{"compound": "otherwise H-passivated 4H-SiC(0001̄)", "system": "reaction SiH2(g) + CH3* → CH2(SiH3)* (insertion in a surface bond) at a surface C atom, co-adsorbed H on an adjacent C, slab supercell with 0.98 nm² surface area per side", "method": "r²SCAN+rVV10", "Si-C distance at the transition state (a bond that the reaction forms) [Å]": 2.37, "Si-H distance at the transition state (a bond that the reaction forms) [Å]": 1.49, "C-H distance at the transition state (a bond that the reaction breaks) [Å]": 1.71, "lower bound on the transition state's imaginary frequency [cm-1]": 983}
{"compound": "substitutional B (Si site) at the (110) twin boundary of NiSi in the MnP structure", "system": "boundary loaded with 1.47 solute atoms per nm²", "method": "DFT (PBEsol)", "remark": "not checked against measurements", "segregation energy from the same sort of site in bulk NiSi (negative if bound) (most stable site) [eV]": -0.40}
{"compound": "InGaZnO₄ quenched into the amorphous state at 270 K ps⁻¹", "system": "O atom (neighbours Ga at 1.91 Å (which has 5 O), Ga at 1.91 Å (5 O), In at 2.20 Å (5 O); 3.59 Å from the defect) at an O vacancy holding one H (charge -1; as H on metal; the missing O was bonded to 2 In and 1 Ga; nearest metals Zn at 1.5 Å, In at 1.9 Å, Zn at 2.1 Å, Zn at 2.6 Å and Ga at 3.0 Å)", "method": "r²SCAN ΔSCF", "remark": "not checked against measurements; a learned potential made the glass; metals trap two of the electrons, and in HSE06 such forms are almost never as stable as charge +1; includes a lasting rearrangement of the glass; without the cell's charged background, about 0.2 eV higher per unit of positive charge", "core-level O 1s binding-energy shift (relative to its element's mean in the defect-free film) [eV]": -0.24}
{"compound": "baddeleyite-type hafnium(IV) oxide", "system": "zirconium replacing hafnium adjacent to a missing oxygen atom, 3-coordinate O site, mean O–Hf bond length 2.08 Å, spin-only moments 0 μB (charge +2) and 1 μB (charge +1)", "method": "HISS", "remark": "the host also self-traps holes; such barriers missed their lab check, and real ones can be far lower", "classical capture barrier from the configuration-coordinate curves (hole capture at charge +1) [eV]": 1.88, "Marcus capture barrier (hole capture at charge +1) [eV]": 1.63}